AuFeV (space group I4mm, #107) was studied in r2SCAN, where its 3d-projected electron count per V site in the occupied bands equals 3.9, its V 3d-band center vs. EF (occupied states) equals -1.85 eV, its 3d-projected electron count per Fe site in the occupied bands equals 6.6, its Fe 3d-band center vs. EF (occupied states) equals -3.03 eV, its 5d-projected electron count per Au site in the occupied bands equals 9.6 and its Au 5d-band center vs. EF (occupied states) equals -5.19 eV.

Within r2SCAN+U, BiCr2MnO8 (space group Cmmm, #65) is found to have a CIELAB lightness of 56, a CIELAB red-green coordinate a* of 2, a b* of -3 and a colour coordinate C* (CIELAB) of 3.

TbNiBC (space group P4/nmm) was studied in r2SCAN, where its plasma energy ħω_p equals 3.42 eV, its rms band velocity at the Fermi level equals 5.72 ×10⁵ m/s, its resistivity–mean free path product (ρλ) equals 26.1 ×10⁻¹⁶ Ω m², its smallest intraband plasma frequency equals 3.28 eV, its maximum plasma frequency equals 3.49 eV and its ρ0λ along the best axis equals 26.1 ×10⁻¹⁶ Ω m².

Cs2PTl (space group Imm2, #44) was studied in r2SCAN + SOC, where its spin-splitting energy ΔE (VB) equals 19 meV, its linear-in-k valence-band spin-splitting parameter equals 0.35 eV Å, its spin-splitting energy ΔE (CB) equals 25 meV and its coefficient α of the linear-in-k spin splitting in the conduction band equals 0.35 eV Å.

Within r2SCAN, LiAc2NbO6 (space group P21/c) is found to have a formation energy of -3.31 eV per atom.

Within r2SCAN+rVV10, AuPoRb3 (space group P63/m, #176) is found to have a real permittivity ε′ at 633 nm of 2.9 and an ε2 at 633 nm of 0.74.

Within r2SCAN+rVV10, C4H22Cl3NdO10 (space group P-1) (remark: 4f levels left out) is found to have an energy above the convex hull of 67 meV per atom and a ρ_calc of 2.16 g/cc.

AsRu5Sc6 (space group Immm, #71) was studied in r2SCAN, where its plasma energy ħω_p equals 4.11 eV, its rms band velocity at the Fermi level equals 5.73 ×10⁵ m/s, its resistivity–mean free path product (ρλ) equals 17.9 ×10⁻¹⁶ Ω m², its smallest intraband plasma frequency equals 2.58 eV, its maximum plasma frequency equals 5.88 eV and its ρ0λ along the best axis equals 9.85 ×10⁻¹⁶ Ω m².

BaGaIn4 (space group Cmcm, #63) was studied in r2SCAN, where its σ_abs/V for a small spherical nanoparticle in water at λ = 400–700 nm equals 12 μm²/μm³ and its σ_abs/V for a small spherical nanoparticle in water at λ = 700–1350 nm equals 3.1 μm²/μm³.

B3CuIr4 (space group Pmmm, #47) was studied in r2SCAN, where its mean Bader charge on iridium atoms equals -0.30 e, its mean Bader charge on copper atoms equals 0.33 e and its mean Bader charge on boron atoms equals 0.29 e.

HoLa2Rb3Te6 (space group C2/m, #12) was studied in r2SCAN+rVV10, where its formation energy equals -1.70 eV per atom.

Hf2Ni4Si4Ti (space group Immm, #71) was studied in r2SCAN, where its bulk elastic modulus equals 186 GPa.

Ag3K7O8 (space group P1, #1) was studied in HSE06, where its theoretical VBM–CBM gap equals 2.71 eV.

Br8KSr2Y (space group P2/m, #10) was studied in r2SCAN+rVV10, where its electric field gradient Vzz at K equals 1.38 ×10²¹ V/m², its asymmetry parameter of the electric field gradient at K equals 0.99, its unsigned quadrupole coupling constant (QCC) of K equals 2.02 MHz, its highest nuclear quadrupole resonance frequency of potassium equals 1.16 MHz, its electric field gradient Vzz at Sr equals -1.97 ×10²¹ V/m² and its asymmetry parameter of the electric field gradient at Sr equals 0.84.

Within r2SCAN, BaDy2O4 (space group Pnma, #62) is found to have an electron effective mass m* of 0.64 mₑ.

Mg4Zn (space group I4/m, #87) was studied in r2SCAN, where its σ_abs/V for a small spherical nanoparticle in water at λ = 400–700 nm equals 4.5 μm²/μm³ and its σ_abs/V for a small spherical nanoparticle in water at λ = 700–1350 nm equals 1.1 μm²/μm³.